DFT results

According to optB88-vdW on rev-vdW-DF2 geometries, an ordered monolayer of the phosphonic acid C11H25O3P (R-PO(OH)2 → RPO3H* + ½ H2, R = undecyl) on bare Cu(100) (4.51 molecules per nm², 2 per cell) (remark: not checked against measurements; noisy by about 0.05 eV) has a bare-substrate work function of 4.85 eV.